DFT results

| Crystal | Space group | System | observed | Method | Remark | Result |
|---|---|---|---|---|---|---|
| monoclinic GeSi | Cm | neutral missing silicon atom (next to 2 Ge and 2 Si), 36-atom cell, Si-rich | - | r²SCAN | doubtful: it includes the strain energy of another functional's geometry | E_f 3.37 eV |
| Ag2In3 | P-3m1 | (0001) surface, 11.7 Å film | - | GGA-PBEsol | - | electronic density of states near the Fermi level (within about 0.2 eV) 0.404 states/eV per atom |
| MgNSe3 | R-3 | sheet, 1 layer | - | PBE+D3(BJ) | - | nearest-neighbor distance averaged over all atoms 2.053 angstrom; out-of-plane distance between the outermost atoms 3.318 angstrom; unit-cell edge length a 5.991 angstrom |
| GaIn3S4 | - | 2D sheet | - | r²SCAN | doubtful | valence band maximum below the vacuum level 6.46 eV |
| rhombohedral MgSSeSn | R3m | - | - | HSE06@PBE | - | calculated bandgap energy 0.72 eV |
| rhombohedral ClLi4P(11-20) slab | R-3m | 6.3 Å film | - | PBE0@PBE | - | valence band maximum below the vacuum level 4.85 eV |
| rhombohedral titanium tribromide (TiBr3) | R-3 | 2D sheet, 1 layer | - | r2SCAN+rVV10 | doubtful: the cells may be in different spin or electronic states, so their differences needn't come from the stated change | valence band maximum below the vacuum level 5.50 eV |
| monoclinic GaLuO3 | C2/m | - | - | GGA-PBEsol | without LO-TO splitting | top zone-centre optical mode 713 1/cm |
| monoclinic As2S2Se | Cm | - | - | PBE+D3(BJ) | - | ΔHf -0.17 eV/atom |
| SnGe3 | R3m | (11-20) surface, 8.5 Å film, hydrogen-capped | - | r2SCAN+D3(BJ)-ATM | - | calculated smallest direct gap 0.979 eV |
| hexagonal Al5W | P6322 | - | - | GGA-PBE | doubtful: it includes the strain energy of another functional's geometry | ΔHf -0.15 eV/atom |
| rock-salt MnO | Fm-3m | - | ordered moment 5 μB (for Mn, neutron diffraction) | GGA-PBEsol | not the ground state | electronic density of states near the Fermi level (within about 0.2 eV) 0.527 states/eV per atom; mean Fermi velocity ⟨vF⟩ 4.401 10⁵ m/s; spin polarisation of the electronic states near the Fermi level 29.54 %; maximum spin magnetic moment on a single atom 4.119 Bohr magnetons |